When an O atom (bonded to 2 In and 2 Ga; 2.88 Å from the defect) at an O vacancy holding one H (charge -1; as H on metal; the missing O was bonded to 1 In and 2 Ga; nearest metals Ga at 1.9 Å, In at 2.0 Å, Ga at 2.4 Å, Ga at 3.4 Å and Ga at 3.6 Å) in amorphous ternary oxide containing indium and gallium in a mole ratio of 1 to 5 is calculated with r²SCAN (remark: not checked against measurements; a learned potential made the glass; metals trap two of the electrons, and in HSE06 such forms are almost never as stable as charge +1; without the cell's charged background, about 0.2 eV higher per unit of positive charge; with the core hole its sign may differ), the initial-state O 1s core-level shift (CLS) from the mean O binding energy in the defect-free film is -0.04 eV and the ΔE_B(O 1s, initial state) with respect to the same site in the defect-free cell is -0.38 eV.
We ran r2SCAN + Landauer transport on the P-decorated (11-22)[1-100] symmetric tilt grain boundary in hcp Ru (substituting for Ru, 1.06 solute atoms per nm²) (remark: this method missed its lab check on pure metals' clean boundaries; may not be converged) and found that its increase in resistance-area product over the clean boundary is 0.086 fΩ m², its specific resistance is 0.478 fΩ m², its mean probability of electron backscattering at the interface is 44.5 % and its Landauer conductance per unit cross-sectional area is 0.9321 ×10¹⁵ S/m².
When interstitial C in diamond cubic Si (space group Fd-3m) (charge 0, C2v symmetry, atom: the defect's C, with 3 Si as neighbours) is calculated with r²SCAN, the largest eigenvalue of the on-site force-constant matrix (all other atoms held fixed) is 32.9 eV/Å², the intermediate principal value of the onsite force-constant tensor Φ_ii (all other atoms clamped) is 29.8 eV/Å² and the on-site IFC (softest axis, other atoms fixed) is 1.64 eV/Å².
When a Ga DB backed by three N atoms near the interface of SiO₂ with the polar faces of Al₀.₂₅Ga₀.₇₅N (0.6 Å into the Al0.25Ga0.75N from interface 1, the metal face, (0001), of Al0.25Ga0.75N against SiO2, total charge 0, reaction: Ga• + HF → Ga-F + H) is calculated with HISS (remark: one path at one site in one model; the released atom ends up bonded, not free; an end point may not be fully relaxed; the start is hardly a minimum; not checked against measurements), the energy of the initial state with respect to the neutral dangling bond plus free HF is -0.49 eV.
When a 5-layer stack of WS2 in AbA CaC AbA BaB AcA stacking (sites lettered from the bottom, anions in capitals) is calculated with HSE06 on r2SCAN+rVV10 geometries (remark: not checked against measurements), the avg. ESP at layer 2 atoms minus avg. ESP at layer 1 atoms (bottom-up numbering) is 54.3 mV, the avg. ESP at layer 3 atoms minus avg. ESP at layer 2 atoms (bottom-up numbering) is -49.3 mV, the avg. ESP at layer 4 atoms minus avg. ESP at layer 3 atoms (bottom-up numbering) is -0.5 mV and the avg. ESP at layer 5 atoms minus avg. ESP at layer 4 atoms (bottom-up numbering) is -54.1 mV.
We ran transition-state theory on CCSD(T)//PBE0-D3(BJ) on the gas-phase reaction ZnH(NEtMe) → ZnH(NHMe) + C2H4 (remark: not checked against measurements) and found that its common logarithm of the unimolecular rate coefficient in the high-pressure limit (s⁻¹), 200 °C is -16.5, its common logarithm of the unimolecular rate coefficient in the high-pressure limit (s⁻¹), 300 °C is -11.3 and its common logarithm of the unimolecular rate coefficient in the high-pressure limit (s⁻¹), 400 °C is -7.6.
When ClF₃ on the bare In₂O₃(111) surface, bixbyite structure (coverage 0.56 per nm², intact) is calculated with rev-vdW-DF2//r2SCAN+rVV10 (remark: not checked against measurements; partly dissociated, with a bond stretched by over 18%; at best metastable, as a reacted form is lower in r2SCAN+rVV10), the adsorption energy, negative when adsorption is favourable is -1.51 eV.
When gas-phase CO⁺ formation via e⁻ + Mo(CO)₂(NO) → Mo(CO)(NO) + CO⁺ + 2e⁻ is calculated with ωB97M-V//ωB97X-D3(BJ) (remark: not checked against measurements; a ground state's spin is unsure), the 0 K thermochemical threshold energy is 15.70 eV.
When an isolated neutral B–Pd atom pair (lowest electronic state found, classical scattering by the repulsive part of the potential, Pd striking B at rest, by laboratory energy) is calculated with scalar-relativistic r2SCAN (remark: not checked against measurements), the nuclear stopping cross section per target atom at a projectile energy of 1084 eV is 413 eV Å², the nuclear stopping cross section per target atom at a projectile energy of 3253 eV is 744 eV Å², the nuclear stopping cross section per target atom at a projectile energy of 10845 eV is 1140 eV Å² and the nuclear stopping cross section per target atom at a projectile energy of 32534 eV is 1480 eV Å².
We ran r2SCAN with semicore states on a Zn atom (bonded to 4 O at 1.87 to 2.10 Å) in a-InGaZnO₄ (low density, 4.75 g/cc) (defect-free, quenched sample 3) (remark: such values missed their lab check; a learned potential made the glass) and found that its ⁶⁷Zn quadrupole coupling constant (C_Q) is -33.1 MHz.
We ran HSE on As migration by the interstitial mechanism in alpha-quartz SiO2 (space group P3221) (path: the lowest for long-range travel along one line, charge -1) (remark: not checked against measurements) and found that its migration barrier is 0.81 eV.
When a vacancy–C defect pair (v_{Al}–C_{N}) in AlN (charge -1, spin 1/2, about Cs symmetry, nucleus: N with 3 Al at 1.80 to 1.83 Å, 3.44 Å from the atom with the most spin, mean of 2 alike) is calculated with PBEsol on HSE06 geometries (remark: this charge is never the stable one), the a_iso(¹⁴N) is 4.10 MHz, the dipolar hyperfine coupling T of ¹⁴N (A∥ = A_iso + 2T) is 4.43 MHz, the ¹⁴N nuclear quadrupole coupling constant is 1.09 MHz and the ∫(ρ↑ − ρ↓) dV over the atom's Voronoi cell is 0.097 electrons.